First-principles data

* beta-trisilicon tetranitride, Al incorporated on the Si sublattice adjacent to O incorporated on the N sublattice, at the N site with 3 Si neighbors (average distance 1.73 Å), spin moment 0 μB in the 0 charge state and 1 μB in the -1 charge state: HISS (remark: one charge is never the lowest (negative U); one vibration describes it poorly; such values missed their lab check) electron–phonon coupling strength (Huang–Rhys factor) in charge state 0, from the geometry of charge state -1 51, effective vibrational energy ħΩ of the charge 0 state along the 0/-1 configuration coordinate 69 meV, effective vibrational energy ħΩ of the charge -1 state along the 0/-1 configuration coordinate 39 meV, PL band width W(0 K) for hole capture by the -1 state 0.60 eV
* monoclinic HfO2 (space group P21/c), W on Hf's site next to interstitial H, net spin 2 μB at charge +1 and 1 μB at charge 0, in a metastable form at charge +1: HISS (remark: one vibration describes it poorly; such values missed their lab check) electron–phonon coupling strength (Huang–Rhys factor) in charge state +1, from the geometry of charge state 0 33, effective vibrational energy ħΩ of the charge +1 state along the +1/0 configuration coordinate 107 meV, electron–phonon coupling strength (Huang–Rhys factor) in charge state 0, from the geometry of charge state +1 27, effective vibrational energy ħΩ of the charge 0 state along the +1/0 configuration coordinate 91 meV
* sapphire (aluminium oxide), interstitial Pt atom, μ_tot(q = 0) = 0 μB, μ_tot(q = -1) = 1 μB, q = 0 in a metastable atomic configuration: HISS (remark: one charge is never the lowest (negative U); one vibration describes it poorly; from an extrapolated curve; such values missed their lab check) electron–phonon coupling strength (Huang–Rhys factor) in charge state -1, from the geometry of charge state 0 90
* hexagonal La2O3 (space group P-3m1), Fe on La's site, net spin 4 μB at charge -1 and 3 μB at charge -2: DD-r2SCAN (remark: it has rearranged away from the named sites; one vibration describes it poorly; such values missed their lab check) electron–phonon coupling strength (Huang–Rhys factor) in charge state -1, from the geometry of charge state -2 44, effective vibrational energy ħΩ of the charge -1 state along the -1/-2 configuration coordinate 39 meV, effective vibrational energy ħΩ of the charge -2 state along the -1/-2 configuration coordinate 19 meV
* fluorite calcium difluoride, O incorporated on the F sublattice, N↑ − N↓ equivalent to 0 μB at q = +1 and 1 μB at q = 0: r²SCAN (remark: one vibration describes it poorly; from an extrapolated curve; such values missed their lab check) electron–phonon coupling strength (Huang–Rhys factor) in charge state +1, from the geometry of charge state 0 48
* periclase (magnesium monoxide), N incorporated on the O sublattice, N↑ − N↓ equivalent to 1 μB at q = +2 and 2 μB at q = +1: r²SCAN (remark: one charge is never the lowest (negative U); a lower electronic state was found; one vibration describes it poorly; one charge would lose its carrier to a band; from an extrapolated curve; such values missed their lab check) electron–phonon coupling strength (Huang–Rhys factor) in charge state +2, from the geometry of charge state +1 27
* alpha-quartz SiO2 (space group P3221), F on O's site next to interstitial H, net spin 1 μB at charge +1 and 0 μB at charge 0: DD-r2SCAN (remark: one charge is never the lowest (negative U); one vibration describes it poorly; such values missed their lab check) electron–phonon coupling strength (Huang–Rhys factor) in charge state +1, from the geometry of charge state 0 44, effective vibrational energy ħΩ of the charge +1 state along the +1/0 configuration coordinate 51 meV, electron–phonon coupling strength (Huang–Rhys factor) in charge state 0, from the geometry of charge state +1 82, effective vibrational energy ħΩ of the charge 0 state along the +1/0 configuration coordinate 52 meV, photoluminescence linewidth at 0 K for recombination of a conduction-band electron with the defect in charge state +1 0.67 eV
* rhombohedral lanthanum aluminum oxide (space group R-3c, #167), vacant Al site, N↑ − N↓ equivalent to 0 μB at q = -1 and 1 μB at q = -2: HSE06 (remark: one charge is never the lowest (negative U); one vibration describes it poorly; from an extrapolated curve; such values missed their lab check) electron–phonon coupling strength (Huang–Rhys factor) in charge state -1, from the geometry of charge state -2 24, electron–phonon coupling strength (Huang–Rhys factor) in charge state -2, from the geometry of charge state -1 120